DFT results

LaCe2Pd4Si4 [Immm] / DFT (r2SCAN) / Fermi-level density of states: 0.72 per eV per atom
Ni3PtSi4 [P2_1/m, monoclinic] / DFT (r2SCAN) / plasma frequency: 4.56 eV / rms band velocity at the Fermi level: 6.16 ×10⁵ m/s / ρ0λ product: 15.3 ×10⁻¹⁶ Ω m² / plasma frequency along the direction where it is lowest: 3.65 eV / largest principal plasma frequency: 5.05 eV / ρλ product along the best axis: 12.0 ×10⁻¹⁶ Ω m²
Ba4Pd2PtO10 [P2_1/c, monoclinic] / hybrid DFT (HSE06) / theoretical direct band gap: 2.34 eV / theoretical energy gap including spin-orbit interaction: 2.27 eV / theoretical SOC-corrected minimum direct gap: 2.27 eV
neodymium dititanate [P2_1, monoclinic] / DFT (r2SCAN) / stiffness coefficient c44: 53.6 GPa / stiffness coefficient c55: 83.7 GPa / stiffness coefficient c66: 123 GPa / stiffness coefficient c15: 0.4 GPa / stiffness coefficient c25: 1.1 GPa / stiffness coefficient c35: 0.1 GPa